DFT results

When Cl8 K3 Mg1 Rb3 (space group #166) is calculated with r2SCAN+rVV10, the average Bader volume per Rb atom is 27.8 Å³, the average Bader volume per K atom is 21.3 Å³, the average Bader volume per Mg atom is 5.8 Å³ and the average Bader volume per Cl atom is 35.9 Å³.
When F6 Mo1 Tl1 Zn1 (space group #74) is calculated with r2SCAN+U, the average Bader volume per Tl atom is 33.6 Å³, the average Bader volume per Zn atom is 8.4 Å³, the average Bader volume per Mo atom is 13.0 Å³ and the average Bader volume per F atom is 14.9 Å³.
We ran r2SCAN+rVV10 on C₁₃H₁₆F₃NO (space group #2) and found that its average Bader volume per C atom is 9.1 Å³, its average Bader volume per H atom is 6.4 Å³, its average Bader volume per O atom is 15.8 Å³, its average Bader volume per N atom is 13.3 Å³ and its average Bader volume per F atom is 15.3 Å³.
We ran r2SCAN on Ti6 W1 Zn5 (space group #65) and found that its average Bader volume per Ti atom is 11.5 Å³, its average Bader volume per W atom is 24.3 Å³ and its average Bader volume per Zn atom is 18.4 Å³.
When Ag1 Np1 S3 Tl1 (space group #63) is calculated with r2SCAN, the average Bader volume per Tl atom is 30.2 Å³, the average Bader volume per Ag atom is 19.2 Å³, the average Bader volume per Np atom is 19.1 Å³ and the average Bader volume per S atom is 27.2 Å³.
We ran r2SCAN+rVV10 on Sr2ZnAs2 (space group Ibam) and found that its average Bader volume per Sr atom is 20.4 Å³, its average Bader volume per Zn atom is 14.4 Å³ and its average Bader volume per As atom is 38.8 Å³.
We ran r2SCAN on Bi1 In2 Pt3 (space group #63) and found that its average Bader volume per Pt atom is 22.9 Å³, its average Bader volume per In atom is 17.8 Å³ and its average Bader volume per Bi atom is 22.4 Å³.
When SrZn2AlSn (space group I4mm) is calculated with r2SCAN, the average Bader volume per Sr atom is 19.9 Å³, the average Bader volume per Zn atom is 21.4 Å³, the average Bader volume per Al atom is 16.3 Å³ and the average Bader volume per Sn atom is 33.7 Å³.